Q: What does DFT (PBEsol) give for the (110) surface of Sr4Mg3Zn2 in C2/m (12.8 Å film)?
A: The work function Φ is 2.64 eV.

Task: estimate the r2SCAN+D3(BJ)-ATM+SOC result for the (101) surface of PdAuAl4 in P4/mmm (6.9 Å film).
Answer: work function Φ 4.30 eV

Task: estimate the hybrid DFT (HSE06) result for the (10-10) hexagonal FeAl6Si2 surface in P-62m, no. 189 (thickness t = 17.3 Å) (remark: doubtful).
Answer: work function Φ 3.93 eV

Q: What does hybrid DFT (HSE06) give for the (100) orthorhombic Ti5Si surface in Cmmm, no. 65 (thickness t = 7.8 Å)?
A: The work function Φ is 3.77 eV.

Q: What does hybrid DFT (HSE06) give for the (10-10) surface of CoNiGe in P-62m (22.8 Å film) (remark: doubtful)?
A: The work function Φ is 4.54 eV.

Q: What does hybrid DFT (HSE06) give for a thin (11-20)-oriented layer of Ba2AuCu (approx. thickness 9 Å, Li instead of the outermost Au)?
A: The work function Φ is 2.53 eV.

Q: What does DFT (r2SCAN) give for the (10-11) surface of Pt2B in P63/mmc (4.9 Å film)?
A: The work function Φ is 5.55 eV.

Q: What does hybrid DFT (HSE06) give for the (001) orthorhombic Co2Pd6Ni surface in Fmmm, no. 69 (thickness t = 11.4 Å)?
A: The work function Φ is 4.70 eV.

Task: estimate the hybrid DFT (HSE06) result for the (10-10) surface of RhPdAs in P-62m (22.3 Å film).
Answer: work function Φ 4.70 eV

Task: estimate the DFT (PBEsol) result for the (11-20) rhombohedral W4Mo3 surface in R3m, no. 160 (thickness t = 11.1 Å).
Answer: work function Φ 4.72 eV

Task: estimate the optB88-vdW result for the (101) tetragonal Zr4IrPt surface in P4/mcc, no. 124 (thickness t = 8.4 Å).
Answer: work function Φ 3.30 eV

Task: estimate the HISS+SOC result for the (11-20) hexagonal ordered Hf0.5Zr0.5B2 surface in P6/mmm, no. 191 (thickness t = 4.7 Å) (remark: doubtful).
Answer: work function Φ 4.13 eV

Task: estimate the DFT (r2SCAN) result for the (100) surface of UFe2CSi in Cmcm (7.3 Å film) (remark: doubtful: the cells may be in different spin or electronic states, so their differences needn't come from the stated change).
Answer: work function Φ 4.20 eV

Q: What does BEEF-vdW give for the (001) orthorhombic Ti5VGa6 surface in Immm, no. 71 (thickness t = 11.7 Å)?
A: The work function Φ is 4.17 eV.

Q: What does DFT (r2SCAN) give for the (10-10) hexagonal Zr3RhNi2Ga3 surface in P-62m, no. 189 (thickness t = 6.0 Å)?
A: The work function Φ is 3.92 eV.

Task: estimate the DFT-LDA result for the (10-10) hexagonal TiRuP surface in P-62m, no. 189 (thickness t = 21.5 Å).
Answer: work function Φ 4.15 eV